DFT results

InGaSe2 (space group Pmma) | PET-MAD-S 1.6+D3(BJ) (machine-learned potential) (remark: without LO-TO splitting) | highest optical phonon frequency at Γ: 288 cm^-1
CaZn3F8 (space group Cm), neutral Zn vacancy (site 1 of 3), 36-atom cell, from the pure elements | r2SCAN-L (remark: doubtful: it includes the strain energy of another functional's geometry) | defect formation energy: 7.89 eV
PtRh3Ca2 (space group No. 166), Ba_Ca, 1 in every 8 substituted | SCAN | density of states within about 0.4 eV of the Fermi energy: 0.790 states/eV per atom
Ni3Ta2 (space group No. 129) | EAM (force field) (remark: doubtful: it relaxed to a cell whose proportions differ from the given one's by over 8%) | stiffness matrix element C11: 122.5 GPa | stiffness matrix element C12: 149.5 GPa | stiffness matrix element C13: 115.6 GPa | stiffness matrix element C33: 163.3 GPa | stiffness matrix element C44: 64.37 GPa
La2STe2 (space group No. 36), Bi_Te (10-fold site), 1 in every 12 substituted | rVV10 | net μ_spin per cell: 1 μ_B | largest atomic spin magnetic moment: 0.345 μ_B
Pt2Ta, (001)-oriented film, about 10 Å thick, with palladium in place of the outermost platinum | BEEF-vdW | density of states within about 0.2 eV of the Fermi energy: 0.813 states/eV per atom
Al12GaZn3 (space group No. 123), neutral V_Al (site 3 of 5), 32-atom host supercell, chemical potentials taken from the elemental phases | PBEsol | defect formation energy: 0.50 eV
BiSAt (space group No. 11) | r2SCAN+D3(BJ) | theoretical widest band gap in the vicinity of the Fermi level: 1.626 eV | theoretical E_LUMO − E_HOMO: 1.626 eV
Sr5As3 (space group No. 193), Si_As, 1 in every 12 substituted | PET-MAD-S 1.6 (machine-learned potential) | ΔE_sub: 2.02 eV
In2AuAgNb2 (space group No. 38) | r²SCAN | calculated density: 10.60 g/cc | average nearest-neighbor distance: 2.768 angstrom | mean interatomic distance between gold and its 11 nearest neighbouring atoms: 2.970 angstrom | mean interatomic distance between silver and its 11 nearest neighbouring atoms: 2.950 angstrom
In2Ag3Au8 (space group No. 65) | SevenNet-0 (machine-learned potential) | bulk modulus B: 83 GPa
Al3Zr5N (space group No. 193), P_N, 1 in every 4 substituted | HSE06 (remark: doubtful: it includes the strain energy of another functional's geometry) | ΔE_sub: 0.89 eV
2H-WTe2, 2D slab, 2L | LDA (VWN) | theoretical bandgap: 1.01 eV [experiment: WTe2 (1T'): band gap = 0.06 eV (monolayer, film, epitaxial, approximate, spin-orbit gap, STS and ARPES)]
FeCo (space group No. 221) | PBEsol | a-axis lattice constant: 2.797 angstrom [experiment: a = 2.86 Å (wairauite)]
TaTe5 (space group Cmcm), sheet, 1 layer | rVV10 (remark: doubtful) | work function Φ: 4.31 eV
AuNb2C(11-20) (space group No. 160), film thickness 6.2 Å | PBEsol | surface formation energy: 2.41 J m⁻²
InAlGa10Sb8As4 (space group No. 1) | PET-OMat-S (machine-learned potential) | V/N: 28.3 Å3/atom
Cd2NaKSb2 (space group No. 164) | PBEsol+D3 | density of states within about 0.2 eV of the Fermi energy: 0.058 states/eV per atom
Zn6Cd6S9Te2Se (space group No. 157) | MACE-MPA-0 (machine-learned potential) | G_Hill: 19.18 GPa | isotropic Young's modulus in the Voigt–Reuss–Hill (VRH) scheme: 51.17 GPa | Γ-point frequency of the computational cell's topmost phonon branch: 297.1 cm^-1 | energy relative to the composition-weighted average of Cd2Zn2S3Se and Cd2Zn2S3Te in their P3m1 forms: 0.859 meV atom⁻¹ | Poisson's ratio from the Hill-averaged bulk and shear moduli: 0.334 | longitudinal sound speed in the polycrystalline material: 4.060 km s⁻¹
ZnCu2SiSTe3 (space group No. 8), Sb_Te (site 1 of 2), 1 in every 12 substituted | HSE06 (remark: doubtful: the run may have ended in a false, metastable or unconverged electronic or spin state) | theoretical widest band gap in the vicinity of the Fermi level: 0.709 eV | theoretical E_LUMO − E_HOMO: 0.000 eV
Al5Ni2Ti, (100)-oriented film, ≈8-Å-thick layer with the outermost Al substituted by Ru, indices in the ordered crystal's lattice basis | r²SCAN | density of states within about 0.2 eV of the Fermi energy: 0.897 states/eV per atom
Cu3Ni2Mg(0001) (space group No. 166), film thickness 12.5 Å | BEEF-vdW (remark: doubtful: it includes the strain energy of another functional's geometry) | surface formation energy: 1.10 J m⁻²
PdRu4Si5(110) (space group No. 123), film thickness 4.1 Å | HISS (remark: doubtful) | density of states within about 0.2 eV of the Fermi energy: 0.277 states/eV per atom
Al8InSr5 (space group No. 166) | r²SCAN | a-axis lattice constant: 5.888 angstrom | c lattice constant: 35.99 angstrom
Au3Pd8(100) (space group No. 12), film thickness 8.5 Å | SG4 | density of states within about 0.2 eV of the Fermi energy: 1.600 states/eV per atom
ZnCuRh2Sc4(10-10) (space group No. 166), film thickness 3.9 Å | SG4 | work function Φ: 3.08 eV
Pd2OCl2 (space group No. 141), neutral V_Cl, 30-atom simulation cell | HSE06 | theoretical widest band gap in the vicinity of the Fermi level: 1.188 eV | theoretical E_LUMO − E_HOMO: 1.188 eV | net μ_spin per cell: 1 μ_B | largest atomic spin magnetic moment: 0.271 μ_B
Al2In(11-20) (space group No. 164), film thickness 4.5 Å | LDA | surface formation energy: 0.76 J m⁻²
SnC5Si2 (space group No. 82) | PBEsol | electron effective mass: 0.65 m_e
Co2Ag3Cu (space group P3m1) | PBEsol | S-wave velocity of the polycrystalline material: 2.220 km s⁻¹ | Debye temperature (elastic): 309.0 K
Al2SbAs (space group Cmmm) | r²SCAN | V/N: 27.3 Å3/atom
Ti4N5(100) (space group No. 87), film thickness 13.2 Å | BEEF-vdW (remark: doubtful: it includes the strain energy of another functional's geometry) | surface formation energy: 1.33 J m⁻²